Calculated properties

When the etch step (*O)SiF3 + F(g) → *O• + SiF4(g) (F• breaking the last Si-O back bond, from the Si side; once the site has reacted with 2 HF) on amorphous SiO2 (4.1 F nm⁻²) (1.45 nm² cell, Si site starting with 1.56, 1.57 and 1.57 Å bonds to F and one 1.60 Å bond to O) is calculated with HSE06-D3(BJ)//r2SCAN+rVV10 with a ωB97M-V cluster correction (remark: not checked against measurements; one patch of a glass that a learned potential made; one site of one small amorphous model; the surface is metastable, as it has a lower form), the adsorption energy of the reactant in the initial state, negative when bound is -0.04 eV, the E_rxn, isolated reactants to isolated products is -0.34 eV, the energy of reaction from the isolated reactants to the adsorbed products, without desorption is -0.79 eV and the desorption energy of the gaseous reaction product is 0.45 eV.

We ran HSE06-D3(BJ)//r2SCAN+rVV10 with a CCSD(T) cluster correction on the reaction N-Ti(NMe2)3* + N2H4 → N-Ti(NMe2)2(NHNH2)* + HNMe2 (co-reactant's ligand exchange; following N-H* + Ti(NMe2)4 → N-Ti(NMe2)3* + HNMe2; the grafted Ti is bonded to one NH of the surface) on β-Si3N4(0001) with NH2 at 6.0 × 10¹⁴ cm⁻² and NH at 6.0 × 10¹⁴ cm⁻² (periodic cell with a 1.50 nm² cross section) (remark: not checked against measurements) and found that its pre-reaction adsorption energy (negative = energetically favorable) is -0.68 eV, its E(separated products) − E(separated reactants) is 0.00 eV, its E(adsorbed products before desorption) − E(separated reactants) is 0.03 eV and its ΔE for desorption of the volatile product is -0.03 eV.

We ran r2SCAN+rVV10 on the reaction SiH4(g) → SiH3* + H* (dissociative adsorption; SiH3 goes to the N atom and H to the Ga atom) at two top atoms that face each other across a trough (bare Ga and bare N) on clean GaN(10-10) (1.32 nm² cell) (remark: not checked against measurements) and found that its ΔE_ads before reaction (negative if bound) is -0.49 eV and its E_rxn (product vs. separated reactants) is -1.86 eV.

When the etch step CH3Cl(g) → CH3 (on 1 O) + Cl (on 1 Ge) (CH3Cl breaking its C-Cl bond) on bare rutile GeO2(110) slab (periodic slab with a lateral area of 1.07 nm²) is calculated with r2SCAN+rVV10 (remark: not checked against measurements; sensitive to the slab's thickness), the energy of adsorption before reaction (negative = favourable) is -0.84 eV and the energy of reaction (infinitely separated reactants to product) is -1.64 eV.

When the etch step (*Si)2(*SiH)Si(OH) + HBr(g) → (*Si)2SiBr(OH) + *SiH2 (HBr breaking the Si-Si dimer bond) on Si(100)-(2×1) with one OH and one H on each dimer, all OH on the same side of the dimer row (lateral cell area of 1.18 nm²) is calculated with ωB97M-V//r2SCAN+rVV10 with a CCSD(T) cluster correction (remark: not checked against measurements; a proton is already shared or passed in the adsorbed state; the surface is metastable, as it has a lower form), the adsorption energy of the reactant in the initial state, negative when bound is -0.38 eV.

We ran RPBE//r2SCAN+rVV10 on the reaction AsH3(g) → AsH2* + H* (dissociative adsorption; AsH2 goes to the Ga atom and H to the As atom) at two top atoms that face each other across a trough (bare Ga and bare As) on clean GaAs(110) (1.35 nm² cell) (remark: not checked against measurements) and found that its ΔE_ads before reaction (negative if bound) is -0.03 eV and its E_rxn (product vs. separated reactants) is 0.17 eV.

We ran HSE06-D3(BJ)//r2SCAN+rVV10 on the reaction Ge-H* + ZrCp(NMe2)3 → Ge-Zr(C5H5)(NMe2)2* + HNMe2 (ligand exchange on a hydrogen-ended surface) on Ge(100)-(2×1), with one H on each dimer atom (1.28 nm² cell) (remark: not checked against measurements) and found that its ΔE_ads before reaction (negative if bound) is -0.83 eV, its energy of reaction between isolated reactants and isolated products is -0.94 eV, its energy of reaction from isolated reactants to adsorbed products, before any product desorbs is -1.38 eV and its energy cost of desorbing the gaseous product from the surface is 0.44 eV.

When the reaction O-H* + ZrCl4 → O-ZrCl3* + HCl (first ligand exchange) on hydroxylated α-Al2O3(0001) slab carrying 5.1 terminal OH and 5.1 bridging OH groups per square nanometre (periodic cell with a 1.37 nm² cross section) is calculated with HSE06-D3(BJ)//r2SCAN+rVV10 (remark: not checked against measurements; includes a rearrangement of the surface; other bonds change too), the pre-reaction adsorption energy (negative = energetically favorable) is -1.97 eV.

When the etch step NF3(g) → 2 F (each on 1 Ti) + NF (on 1 O), with the surface's Ti-O and Ti-O parted (NF3 breaking its N-F bond) on clean (001) surface of anatase TiO2 (lateral cell area of 1.28 nm²) is calculated with r2SCAN+rVV10 (remark: not checked against measurements; the surface is metastable, as it has a lower form), the adsorption energy of the reactant in the initial state, negative when bound is -0.38 eV and the product energy with respect to the separated reactants is -4.96 eV.

We ran HSE06-D3(BJ)//r2SCAN+rVV10 on the ligand transfer F* + Ti(NMe2)4 → NMe2* + TiF(NMe2)3, which hands NMe2 to a top Hf atom (originally bonded to 6 F) on HfF4(100) surface (lateral cell area of 1.52 nm²) (remark: not checked against measurements) and found that its adsorption energy of the reactant in the initial state, negative when bound is -1.83 eV, its E_rxn, isolated reactants to isolated products is -0.52 eV, its energy of reaction from the isolated reactants to the adsorbed products, without desorption is -1.86 eV and its desorption energy of the gaseous reaction product is 1.34 eV.

We ran ωB97M-V//r2SCAN+rVV10 on the reaction PH3(g) + Cl* → PH2* + HCl(g) (exchange with a surface group; the molecule's H atom bonds to the surface group's Cl atom, and the rest of the molecule stays on the surface) at a surface Ga atom on otherwise clean GaSb(110) (a neighbouring Sb bears H, 1.58 nm² cell) (remark: not checked against measurements) and found that its ΔE_ads before reaction (negative if bound) is -0.98 eV, its energy of reaction between isolated reactants and isolated products is 0.75 eV, its energy of reaction from isolated reactants to adsorbed products, before any product desorbs is 0.26 eV and its energy cost of desorbing the gaseous product from the surface is 0.49 eV.

When the etch step (*C)3CF + F(g) → (*C)2CF2 + *C• (F• breaking the C-C back bond) on diamond(111), with one F on each top C atom (0.88 nm² cell) is calculated with HSE06-D3(BJ)//r2SCAN+rVV10 with a ωB97M-V cluster correction (remark: not checked against measurements), the adsorption energy of the reactant in the initial state, negative when bound is -0.02 eV.

When the reaction SiH2Cl2 → SiH2Cl* + Cl* (dissociative adsorption) on bare Al(111) facet (1.10 nm² slab cell) is calculated with rev-vdW-DF2//r2SCAN+rVV10 (remark: not checked against measurements), the ΔE_ads before reaction (negative if bound) is -0.84 eV, the E_rxn (product vs. separated reactants) is -0.72 eV and the energy change from the separated reactants to the product, at the best site located is -0.96 eV.

We ran HSE06-D3(BJ)//r2SCAN+rVV10 on the ligand transfer F* + AlCl(CH3)2 → CH3* + AlFCl(CH3), which hands CH3 to a top In atom (originally bonded to 6 F; already with 1 CH3 in place of as many F) on InF3(01-12) surface (lateral cell area of 1.17 nm²) (remark: not checked against measurements) and found that its adsorption energy of the reactant in the initial state, negative when bound is -2.38 eV and its reaction energy from the separated reactants to the separated products, in the surface's lowest form found is -0.14 eV.

When the etch step (*Ge)(*Si)GeCl2 + HCl(g) → (*Ge)GeCl3 + *SiH (HCl breaking the Ge-Si back bond; once the site has reacted with 1 Cl2) on Si0.5Ge0.5(100)-(2×1), with one Cl on each dimer atom (at the Ge that starts bonded to Cl at 2.18, Cl at 2.27, Si at 2.44 and Ge at 2.52 Å, whose 2.44 Å bond breaks, 1.22 nm² cell) is calculated with rev-vdW-DF2//r2SCAN+rVV10 (remark: not checked against measurements; includes the strain of a crowded layer; one random arrangement of the alloy), the energy of adsorption before reaction (negative = favourable) is -0.18 eV and the energy of reaction (infinitely separated reactants to product) is 0.10 eV.

When the ligand transfer F* + BCl3 → Cl* + BFCl2, which hands Cl to a top Zn atom (originally bonded to 4 F and 1 O; already with 1 Cl in place of as many F) on fluorinated wurtzite ZnO (10-10) surface with an F coverage of 11.9 nm⁻² (lateral cell area of 1.34 nm²) is calculated with ωB97M-V//r2SCAN+rVV10 (remark: not checked against measurements; the surface is metastable, as it has a lower form), the adsorption energy of the reactant in the initial state, negative when bound is -0.69 eV, the E_rxn, isolated reactants to isolated products is -1.05 eV, the energy of reaction from the isolated reactants to the adsorbed products, without desorption is -1.52 eV and the desorption energy of the gaseous reaction product is 0.46 eV.

We ran RPBE//r2SCAN+rVV10 on the reaction H(g) + SiH2Cl* → SiH2* + HCl(g) (abstraction by a radical) at a surface C atom at a step's edge on 4H-polytype SiC, (0001) surface with bilayer steps, remaining dangling bonds terminated by H (H bonded to a neighbouring C, A = 2.62 nm² per cell) (remark: not checked against measurements) and found that its ΔE_ads before reaction (negative if bound) is 0.03 eV, its energy of reaction between isolated reactants and isolated products is -0.30 eV, its energy of reaction from isolated reactants to adsorbed products, before any product desorbs is -0.28 eV and its energy cost of desorbing the gaseous product from the surface is -0.02 eV.

When the etch step HBr(g) → Br (on 1 Hf) + H (on 1 O), with the surface's H-O formed, and O-H parted (HBr splitting its H-Br bond, starting over Hf and O) on hydroxylated monoclinic HfO2 (-111) surface with 2.3 terminal OH/nm² and 2.3 bridging OH/nm² (lateral cell area of 1.31 nm²) is calculated with ωB97M-V//r2SCAN+rVV10 (remark: not checked against measurements), the adsorption energy of the reactant in the initial state, negative when bound is -0.55 eV and the product energy with respect to the separated reactants is -1.72 eV.

When the ligand transfer F* + SiCl4 → Cl* + SiFCl3, which hands Cl to a top Ga atom (originally bonded to 5 F; already with 1 Cl in place of as many F) on fivefold-coordinated site on GaF3(01-12) (lateral cell area of 2.01 nm²) is calculated with RPBE//r2SCAN+rVV10 (remark: not checked against measurements), the adsorption energy of the reactant in the initial state, negative when bound is 0.46 eV.

We ran HSE06-D3(BJ)//r2SCAN+rVV10 on the ligand transfer F* + SiCl3(CH3) → Cl* + SiFCl2(CH3), which hands Cl to a top Sc atom (originally bonded to 5 F) on fivefold-coordinated site on ScF3(100) (lateral cell area of 1.62 nm²) (remark: not checked against measurements) and found that its adsorption energy of the reactant in the initial state, negative when bound is -0.83 eV, its E_rxn, isolated reactants to isolated products is -0.38 eV, its energy of reaction from the isolated reactants to the adsorbed products, without desorption is -0.90 eV and its desorption energy of the gaseous reaction product is 0.53 eV.

When the ligand transfer F* + In(CH3)3 → CH3* + InF(CH3)2, which hands CH3 to a top Li atom (originally bonded to 5 F) on LiF(100) (1.18 nm² cell) is calculated with r2SCAN+rVV10 (remark: not checked against measurements), the adsorption energy of the reactant in the initial state, negative when bound is -0.79 eV.